Calculated properties

[HSE06 on r2SCAN geometries] a-InGaZnO4 (low density, 5.24 g/cc), Ga atom (bonded to 4 O; 2.75 Å from the defect) at interstitial H (charge -1; as H on metal; nearest metals Zn at 1.8 Å, In at 1.9 Å, Zn at 2.7 Å, Ga at 2.7 Å and In at 2.8 Å) (remark: such values missed their lab check; a learned potential made the glass; usually not the lowest form at this charge; includes a lasting rearrangement of the glass): ⁷¹Ga NMR quadrupolar coupling parameter C_Q = 19.8 MHz
[HSE06 on r2SCAN geometries] non-crystalline In-Ga oxide of metal composition In:Ga = 1:1, Ga atom (bonded to 5 O; 2.33 Å from the defect) at interstitial H (charge -1; as a hydroxyl; nearest metals Ga at 2.3 Å, In at 2.5 Å, In at 2.7 Å, In at 2.7 Å and In at 2.9 Å) (remark: such values missed their lab check; a learned potential made the glass; metals trap two of the electrons, and in HSE06 such forms are almost never as stable as charge +1): ⁷¹Ga NMR quadrupolar coupling parameter C_Q = -17.5 MHz
[r2SCAN] amorphous In-Ga-Zn oxide (In:Ga:Zn = 1:4:1), Ga atom (bonded to 5 O; 3.67 Å from the defect) at an O vacancy (charge 0; the missing O was bonded to 1 In and 2 Ga; nearest metals Ga at 1.3 Å, Ga at 1.7 Å, In at 2.5 Å, Ga at 3.1 Å and Ga at 3.4 Å) (remark: such values missed their lab check; a learned potential made the glass): ⁷¹Ga NMR quadrupolar coupling parameter C_Q = -17.5 MHz, quadrupole asymmetry parameter η = 0.76
[HSE06 on r2SCAN geometries] non-crystalline In-Ga oxide of metal composition In:Ga = 1:5, Ga atom (with a share of the trapped electrons; neighbours O at 1.88, 1.92 and 2.02 Å; nearest metal Ga at 2.48 Å; 2.39 Å from the defect) at interstitial H (charge -1; as a hydroxyl; nearest metals Ga at 2.4 Å, Ga at 2.4 Å, In at 2.5 Å, In at 2.6 Å and Ga at 3.0 Å) (remark: such values missed their lab check; a learned potential made the glass; metals trap two of the electrons, and in HSE06 such forms are almost never as stable as charge +1): ⁷¹Ga NMR quadrupolar coupling parameter C_Q = -24.9 MHz, quadrupole asymmetry parameter η = 0.85
[HSE06 on r2SCAN geometries] amorphous oxide with a metal composition of In:Ga:Zn = 1:3:2, Ga atom (bonded to 4 O; 3.79 Å from the defect) at an O vacancy holding two H (charge +2; as one H on metal and a hydroxyl; the missing O was bonded to 2 Ga and 1 Zn; nearest metals Ga at 1.9 Å, Ga at 2.0 Å, Zn at 2.9 Å, Ga at 3.3 Å and Ga at 3.3 Å) (remark: such values missed their lab check; a learned potential made the glass): ⁷¹Ga NMR quadrupolar coupling parameter C_Q = -9.3 MHz
[HSE06 on r2SCAN geometries] amorphous In-Ga-Zn oxide (In:Ga:Zn = 3:1:2), Ga atom (bonded to 4 O at 1.83 to 1.89 Å), defect-free, quenched sample 6 (remark: such values missed their lab check; a learned potential made the glass): ⁷¹Ga NMR quadrupolar coupling parameter C_Q = 19.0 MHz
[HSE06 on r2SCAN geometries] amorphous In-Ga-Zn oxide (In:Ga:Zn = 1:3:6), Ga atom (bonded to 4 O; 3.60 Å from the defect) at interstitial H (charge +1; as a hydroxyl; nearest metals Ga at 2.3 Å, Zn at 2.5 Å, In at 2.6 Å, In at 2.9 Å and Ga at 2.9 Å) (remark: such values missed their lab check; a learned potential made the glass): ⁷¹Ga NMR quadrupolar coupling parameter C_Q = 23.0 MHz
[HSE06 on r2SCAN geometries] amorphous oxide with a metal composition of In:Ga:Zn = 1:1:4, Ga atom (bonded to 4 O; 3.19 Å from the defect) at an O vacancy (charge +2; the missing O was bonded to 1 Ga and 3 Zn; nearest metals Zn at 1.8 Å, Zn at 2.3 Å, Zn at 2.3 Å, Ga at 2.3 Å and Ga at 3.2 Å) (remark: such values missed their lab check; a learned potential made the glass; includes a lasting rearrangement of the glass): ⁷¹Ga NMR quadrupolar coupling parameter C_Q = 12.7 MHz
[HSE06 on r2SCAN geometries] amorphous oxide with a metal composition of In:Ga:Zn = 4:2:3, Ga atom (bonded to 4 O and 1 H; to 4 O without the defect; 1.97 Å from the defect) at interstitial H (charge -1; as H on metal; nearest metals In at 1.9 Å, Ga at 2.0 Å, Ga at 2.1 Å, Ga at 2.8 Å and Zn at 3.4 Å) (remark: such values missed their lab check; a learned potential made the glass; usually not the lowest form at this charge): ⁷¹Ga NMR quadrupolar coupling parameter C_Q = -18.1 MHz
[r2SCAN] amorphous oxide with a metal composition of In:Ga:Zn = 1:1:2, Ga atom (bonded to 4 O; 3.88 Å from the defect) at an O vacancy holding one H (charge +1; as H on metal; the missing O was bonded to 1 In and 2 Zn; nearest metals Zn at 1.8 Å, In at 2.0 Å, Zn at 2.8 Å, Zn at 2.9 Å and Zn at 3.0 Å) (remark: such values missed their lab check; a learned potential made the glass): ⁷¹Ga NMR quadrupolar coupling parameter C_Q = 22.0 MHz, quadrupole asymmetry parameter η = 0.41
[HSE06 on r2SCAN geometries] amorphous In-Ga-Zn oxide (In:Ga:Zn = 2:2:1), Ga atom (bonded to 4 O; 2.17 Å from the defect) at interstitial H (charge +1; as a hydroxyl; nearest metals Ga at 2.2 Å, Ga at 2.5 Å, Ga at 2.7 Å, In at 2.8 Å and Ga at 3.3 Å) (remark: such values missed their lab check; a learned potential made the glass): ⁷¹Ga NMR quadrupolar coupling parameter C_Q = 13.1 MHz
[r2SCAN] non-crystalline In-Ga oxide of metal composition In:Ga = 2:1, Ga atom (bonded to 4 O; 3.61 Å from the defect) at an O vacancy (charge 0; the missing O was bonded to 1 In and 2 Ga; nearest metals In at 1.7 Å, Ga at 1.8 Å, Ga at 2.5 Å, Ga at 3.3 Å and In at 3.4 Å) (remark: such values missed their lab check; a learned potential made the glass; includes a lasting rearrangement of the glass; the sign means little, as η is near 1): ⁷¹Ga NMR quadrupolar coupling parameter C_Q = -16.1 MHz, quadrupole asymmetry parameter η = 0.99
[LAK on r2SCAN geometries] amorphous Ga2O3, Ga atom (with a share of the trapped electrons; neighbours O at 1.87, 1.87 and 1.97 Å; nearest metal Ga at 2.45 Å; 1.27 Å from the defect) at an O vacancy (charge 0; the missing O was bonded to 3 Ga; nearest metals Ga at 1.3 Å, Ga at 1.7 Å, Ga at 3.0 Å, Ga at 3.2 Å and Ga at 3.3 Å) (remark: such values missed their lab check; a learned potential made the glass; includes a lasting rearrangement of the glass): ⁷¹Ga NMR quadrupolar coupling parameter C_Q = 21.8 MHz, quadrupole asymmetry parameter η = 0.61
[LAK on r2SCAN geometries] amorphous In-Ga oxide (In:Ga = 1:2), Ga atom (bonded to 4 O at 1.81 to 1.89 Å), defect-free, quenched sample 1 (remark: such values missed their lab check; a learned potential made the glass): ⁷¹Ga NMR quadrupolar coupling parameter C_Q = -15.6 MHz
[HSE06 on r2SCAN geometries] amorphous oxide with a metal composition of In:Ga:Zn = 4:1:1, Ga atom (bonded to 4 O; to 5 O without the defect; 3.68 Å from the defect) at an O vacancy holding one H (charge -1; as H on metal; the missing O was bonded to 3 In and 1 Ga; nearest metals In at 2.2 Å, In at 2.2 Å, Ga at 2.6 Å, In at 2.9 Å and In at 3.0 Å) (remark: such values missed their lab check; a learned potential made the glass; metals trap two of the electrons, and in HSE06 such forms are almost never as stable as charge +1; includes a lasting rearrangement of the glass): ⁷¹Ga NMR quadrupolar coupling parameter C_Q = -14.9 MHz
[r2SCAN with semicore states] non-crystalline Ga-Zn oxide of metal composition Ga:Zn = 2:1, Ga atom (bonded to 5 O at 1.86 to 2.20 Å), undefected host, quenched structure no. 1 (remark: such values missed their lab check; a learned potential made the glass): ⁷¹Ga NMR quadrupolar coupling parameter C_Q = -25.4 MHz
[LAK on r2SCAN geometries] non-crystalline Ga-Zn oxide of metal composition Ga:Zn = 5:1, Ga atom (bonded to 4 O; 3.59 Å from the defect) at an O vacancy holding one H (charge +1; as H on metal; the missing O was bonded to 3 Ga; nearest metals Ga at 2.0 Å, Ga at 2.4 Å, Ga at 2.5 Å, Ga at 3.1 Å and Zn at 3.5 Å) (remark: such values missed their lab check; a learned potential made the glass): ⁷¹Ga NMR quadrupolar coupling parameter C_Q = -16.9 MHz